First-principles data

α-cristobalite SiO2(101) slab with single (Q3) silanols at a coverage of 4.9 nm⁻², N atom (in C5H15N2O3Sn; bonded to 2 C and Sn; accepting an H bond from O; one of 2 alike) of the adsorbed product of the step O-SnMe(NMe2)2* + O3 → O-Sn(NMe2)2(OOOMe)* (earlier: SnMe(NMe2)3 binds at O-H and loses NMe2 as HNMe2), coverage 0.61 per nm² / PBEsol ΔSCF on r²SCAN+rVV10 geometries (remark: not checked against measurements; the product may have lower forms) / core-level N 1s binding-energy shift (relative to N bonded to 2 C and Sn in gaseous SnMe(NMe2)3): 1.30 eV
Si3N4 on polar-face GaN, N atom (bonded to 3 Ga at 1.81 to 1.88 Å; 3.0 Å from the defect's centre; 1.0 Å into the GaN from the interface at the N face (000-1) of GaN) at an N vacancy (charge +1; 3.3 Å into the GaN from the interface at the N face (000-1) of GaN) in a stack / r²SCAN ΔSCF on HSE06 geometries (remark: atoms' shifts narrowly missed their lab check; one small model of the interface) / N 1s chemical shift relative to the same atom in the absence of the defect: 0.72 eV
pristine (-111) facet of m-HfO2, N atom (bonded to 2 C and Hf, and to Hf of the surface; one of 2 alike) of intact adsorbed Hf(NEtMe)4, coverage 0.76 per nm² / HSE06 ΔSCF on r²SCAN+rVV10 geometries (remark: not checked against measurements) / N 1s core-level shift relative to N bonded to 2 C and one Hf in gas-phase Hf(NEtMe)4: -0.02 eV